Computed values

crystal & space group & system & method & result \\
\hline
Au3Cu2Ag & C2/m & - & HSEsol & electronic DOS in a window of about ±0.4 eV centered on the Fermi energy 0.209 states/eV per atom \\
N$_{3}$TaW$_{2}$ & P31m & - & rev-vdW-DF2 & electronic DOS in a window of about ±0.4 eV centered on the Fermi energy 0.551 states/eV per atom \\
Se$_{8}$Sn$_{3}$Ti & P2/m & +2.4% uniaxial strain along [100] & DFT-LDA & electronic DOS in a window of about ±0.4 eV centered on the Fermi energy 0.307 states/eV per atom \\
Sr2IrPtCN & F222 & - & DFT-LDA & electronic DOS in a window of about ±0.4 eV centered on the Fermi energy 0.323 states/eV per atom \\
FeNdSi$_{3}$ & Fmm2 & - & BEEF-vdW & electronic DOS in a window of about ±0.4 eV centered on the Fermi energy 0.987 states/eV per atom; spin polarization around the Fermi energy 46.75 %; largest single-site spin moment (m$_{max}$) 3.019 μB \\
NbS$_{8}$SnTa$_{2}$ & Pmm2 & on the lattice of Ta2NbVS8 & TM & electronic DOS in a window of about ±0.4 eV centered on the Fermi energy 0.498 states/eV per atom \\
As$_{2}$PSc$_{6}$Se$_{3}$ & C2/m & - & HSE06 hybrid DFT & electronic DOS in a window of about ±0.4 eV centered on the Fermi energy 0.324 states/eV per atom \\
Y6BiO12 & R-3 & -1.6% uniaxial strain along [0001] & DFT (PBEsol) & electronic DOS in a window of about ±0.4 eV centered on the Fermi energy 0.573 states/eV per atom; ΔE vs. the undeformed cell 2.284 meV atom⁻¹; uniaxial normal stress (compression negative) -3.356 GPa \\
Au$_{6}$GaHf$_{3}$Zn$_{2}$ & Immm & on the lattice of Hf3Rh6Zn2Ga & r²SCAN+rVV10 & electronic DOS in a window of about ±0.4 eV centered on the Fermi energy 0.266 states/eV per atom \\
Ti2NbPd & Cmmm & - & WC & electronic DOS in a window of about ±0.4 eV centered on the Fermi energy 1.012 states/eV per atom \\
Ca$_{3}$O$_{7}$Sc$_{2}$ & I4/mmm & - & DFT (PBEsol) & electronic DOS in a window of about ±0.4 eV centered on the Fermi energy 0.839 states/eV per atom \\
SeTa$_{2}$ & P4/nmm & - & optB88-vdW & electronic DOS in a window of about ±0.4 eV centered on the Fermi energy 0.550 states/eV per atom \\